L12 Ir3Nb, Sc at the Nb position (Sc_Nb), 1 out of 8; r2SCAN meta-GGA; density of states within about 0.4 eV of the Fermi energy: 0.446 states/eV per atom
Zr7C2N5 (P-1), neutral N vacancy (site 1 of 3), 28-atom cell; HSE06 hybrid DFT; density of states within about 0.4 eV of the Fermi energy: 0.246 states/eV per atom
AlCuBaSi2 (No. 119), As at the Si position (As_Si), 1 out of 10; DFT (PBEsol); density of states within about 0.4 eV of the Fermi energy: 0.344 states/eV per atom
phi-In2Ag (No. 140), Al at the In position (Al_In), doped with 6.25% aluminum; SG4 (remark: doubtful: the k-mesh, or the interpolation on it, may be too coarse); density of states within about 0.4 eV of the Fermi energy: 0.355 states/eV per atom
Co4MnY (No. 216), neutral antisite Co on the Y sublattice (Co_Y), 24-atom supercell; HISS; density of states within about 0.4 eV of the Fermi energy: 0.262 states/eV per atom; electron spin polarization in an energy window around E_F: -19.72 %; largest local magnetic moment (spin contribution): 4.172 μB
WNb2S4Se2, P at the Se position (P_Se) in a sheet, 1 out of 8; HSEsol; density of states within about 0.4 eV of the Fermi energy: 0.350 states/eV per atom
Al3AuLa3Si2 (No. 157), neutral antisite La on the Al sublattice (La_Al), 27-atom supercell; DFT (PBEsol); density of states within about 0.4 eV of the Fermi energy: 0.547 states/eV per atom
SnZnMnSe4 (No. 74), neutral interstitial Se (Se_i), 28-atom supercell; DFT (PBEsol); density of states within about 0.4 eV of the Fermi energy: 0.405 states/eV per atom; electron spin polarization in an energy window around E_F: 10.81 %; total spin moment m_s of the cell: 13.57 μB; largest local magnetic moment (spin contribution): 3.841 μB
Pd2Rh (No. 139); DFT (PBEsol); density of states within about 0.4 eV of the Fermi energy: 1.641 states/eV per atom; electron spin polarization in an energy window around E_F: -4.02 %; largest local magnetic moment (spin contribution): 0.586 μB
La2AsTe (No. 123), neutral interstitial Te (Te_i), 32-atom supercell; HSE06 hybrid DFT; density of states within about 0.4 eV of the Fermi energy: 0.312 states/eV per atom
A15 IrCr3, Mg at the Ir position (Mg_Ir), doped with 12.5% magnesium; r²SCAN+SOC; density of states within about 0.4 eV of the Fermi energy: 1.184 states/eV per atom
Ti3Te (No. 1); r2SCAN meta-GGA; density of states within about 0.4 eV of the Fermi energy: 0.813 states/eV per atom
LaMg4Ca3 (No. 123), neutral interstitial Ca (Ca_i), 32-atom supercell; optB88-vdW; density of states within about 0.4 eV of the Fermi energy: 0.829 states/eV per atom
V8Nb3Zr (No. 156), neutral Nb vacancy (Vac_Nb) (next to 3 Nb, 12 V and 1 Zr), 36-atom supercell; HSE06 hybrid DFT; density of states within about 0.4 eV of the Fermi energy: 0.852 states/eV per atom
Sc9ZrAl2 (P4/mmm), neutral Al-on-Sc antisite (site 1 of 4), 24-atom cell; HSE06 hybrid DFT; density of states within about 0.4 eV of the Fermi energy: 0.912 states/eV per atom
Sn2Ge7C3 (No. 8), neutral Ge vacancy (V_Ge) (site 2 of 7), 48-atom supercell; HSE06 hybrid DFT; density of states within about 0.4 eV of the Fermi energy: 0.131 states/eV per atom